Calculated properties

trigonal GeBi₂Sb₂Te₇ (space group P3̄m1), under uniaxial strain of +3% in the [112̄0] direction by HSE06@PBE (remark: doubtful: the step to a band edge, which was taken from another method's bands, may not hold here) -> calculated band gap 0.28 eV
hexagonal ordered W₀.₅Mo₀.₅S₂ (space group P6̄m2) by r2SCAN+D3(BJ) -> density 6.298 g/cm³, mean distance to the nearest neighbour 2.402 Å, lattice constant a 3.168 Å, lattice constant c 12.38 Å, mean distance from the Mo site to its 6 nearest neighbours 2.400 Å
CuAu-type NaBi, pressure: 0.5 GPa by revPBE (remark: without LO-TO splitting) -> highest zone-center phonon frequency 153 cm-1
cubic ScCd₃C (space group Pm3̄m), with the lattice vectors of ScAg₃C by LDA (VWN) (remark: doubtful) -> density of states within about 0.2 eV of the Fermi level 0.373 states/eV per atom
cubic KRbInAgCl₆ (space group F4̄3m) by mBJ (remark: doubtful) -> hole mass (harmonic mean over directions) 0.974 m_e
cubic K₂CuAsCl₆ (space group Fm3̄m) by SevenNet-l3i5 (machine-learned potential) -> longitudinal speed of sound in a polycrystal 3.785 km/s, transverse speed of sound in a polycrystal 1.433 km/s, elastic Debye temperature 164.4 K
orthorhombic ordered Cd₀.₈Hg₀.₂S (space group Imm2) by PBEsol (remark: without LO-TO splitting) -> highest zone-center phonon frequency 291 cm-1
monoclinic Sr₂Ta₂Ir₄Ga (space group C2/m) by PET-MAD-S 1.6 (machine-learned potential) -> shear modulus (Hill average) 39.21 GPa, Young's modulus (Hill average) 105.1 GPa